Crystal	Space group	System	observed	Functional	Remark	Result
SeS7	P1	-	-	MACE-MPA-0+D3(BJ) (machine-learned potential)	-	volume 27.3 Å³ per atom
MnRuNiGa	F-43m, cubic	(110) face, 6.2 Å film	-	PBEsol	-	net magnetic moment 0.89 μB per atom
SrCaPtAu	F-43m	-	-	r2SCAN	-	density of states within about 0.2 eV of the Fermi level 0.467 states/eV per atom; mean Fermi velocity 6.948 10⁵ m/s
YBr3	-	neutral Br-on-Y antisite in a sheet, 32-atom cell	-	PBEsol	-	net spin moment of the cell 2 μB; largest spin moment on one atom 0.708 μB
ordered In0.75Ga0.25P	I-42m, tetragonal	(100) face, 8.7 Å film	-	MS-PBEl	-	ionization potential 5.32 eV
V4ZnC2S	P-6m2, hexagonal	(11-20) face, 6.0 Å film	-	PBEsol	-	density of states within about 0.2 eV of the Fermi level 0.895 states/eV per atom
In2SnO5	Cmcm	(001) surface, 15.7 Å film	-	r²SCAN+rVV10	-	surface energy 1.38 J/m²
LaAu2ZnGa2	P-3m1, trigonal	(11-20) face, 6.6 Å film	-	r2SCAN	-	work function 3.99 eV
PtPd4InGe	P4/mmm, tetragonal	-	-	r2SCAN	-	density of states within about 0.4 eV of the Fermi level 0.428 states/eV per atom
TiTa3	P4/mmm, tetragonal	V_{Ta}^{0} center (next to 8 Ta), 32-atom cell	-	r2SCAN	-	density of states within about 0.4 eV of the Fermi level 1.361 states/eV per atom
CaRuRhAs2	I-4m2	(100) surface, 6.1 Å film	-	LDA	-	density of states within about 0.2 eV of the Fermi level 0.442 states/eV per atom
PtPd9Zn2	P4/mmm, tetragonal	V_{Pt}^{0} center, 48-atom cell, from the pure elements	-	r2SCAN	-	formation energy 1.21 eV
TiTa2Nb5	I4/mmm	neutral Nb-on-Ti antisite, 32-atom cell, from the pure elements	-	PET-MAD-S 1.6 (machine-learned potential)	-	formation energy -0.09 eV
TiMoS2SeTe	Pm, monoclinic	-	-	r²SCAN+D3(BJ)-ATM	-	density of states within about 0.4 eV of the Fermi level 0.506 states/eV per atom
LaInAl	P31m	Sn substituting for In, 1 in 9	-	HSE06	-	density of states within about 0.4 eV of the Fermi level 0.472 states/eV per atom
Cd3ZnSe2Te2	Amm2, orthorhombic	-	-	HISS	-	theoretical widest gap near the Fermi level 1.628 eV; theoretical gap between filled and empty levels 1.628 eV
ordered In0.5Al0.5Se	R3m, rhombohedral	(11-20) face, 5.6 Å film	-	PBEsol	-	surface energy 0.38 J/m²
RuPdGa2	Fm-3m, cubic	(110) face, 10.7 Å film	-	BEEF-vdW	-	work function 4.95 eV
AcSCl	F-43m, cubic	(110) face, 7.4 Å film	-	HISS	-	electron affinity 1.45 eV
Ta8Nb3	C2/m, monoclinic	(110) face, 8.9 Å film	-	HSE06	-	theoretical band gap 0.00 eV
Sr9Sn3O2	P-3m1, trigonal	Ge_{Sn} center (site 2 of 2), 1 in 6	-	r2SCAN	-	lattice constant a 7.362 Å; lattice constant c 9.021 Å; mean distance from the doped site to its 12 nearest neighbours 3.665 Å; change in volume per atom -1.036 %
TiFeSi	Pnma, orthorhombic	(010) face, 5.8 Å film	-	vdW-DF3-opt2	-	density of states within about 0.2 eV of the Fermi level 0.955 states/eV per atom
CaAg11Zn	P-1, triclinic	V_{Ag}^{0} center (next to 9 Ag, 2 Ca and 1 Zn), 26-atom cell, from the pure elements	-	BEEF-vdW	doubtful: it includes the strain energy of another functional's geometry	formation energy 0.47 eV
K3NbO2S2	Fmm2, orthorhombic	(110) face, 10.3 Å film	-	HISS	-	ionization potential 6.41 eV
RuIr5	Cmmm	(100) surface, 7.6 Å film	-	r2SCAN	-	work function 5.55 eV
cubic ZrV2O7	Pa-3, cubic	Ru_{V} center, 1 in 8	undoped ZrV2O7 (Pa-3): optical gap = 2.05 eV (ceramic, 298 K, UV-vis absorption)	DD-PBE0	doubtful	theoretical widest gap near the Fermi level 2.031 eV; theoretical gap between filled and empty levels 2.031 eV
Mg3SSe2	Immm	(100) surface, 9.5 Å film	-	EV93	-	theoretical smallest direct gap 1.339 eV
Zr3SiO8	I-42m, tetragonal	S_{O} center (4-fold site), 1 in 32	-	PBE0	-	theoretical widest gap near the Fermi level 5.316 eV; theoretical gap between filled and empty levels 5.316 eV
ScHfRhCo	F-43m, cubic	(110) face, 6.7 Å film	-	HSE06	doubtful: it includes the strain energy of another functional's geometry	surface energy 1.92 J/m²
SrThCl6	R-3	-	-	PET-OMat-S+D3(BJ) (machine-learned potential)	-	formation energy -2.58 eV per atom
Ta	P63/mmc, hexagonal	(0001) face, 13.7 Å film	-	r2SCAN	-	density of states within about 0.2 eV of the Fermi level 0.926 states/eV per atom
Mg3Au2Zn2	Cmmm, orthorhombic	-	-	PBEsol	without LO-TO splitting	highest zone-center phonon frequency 296 cm⁻¹